Pt3Sr2 [Immm]
functional: r2SCAN
calculated fundamental gap including spin–orbit effects: 0.00 eV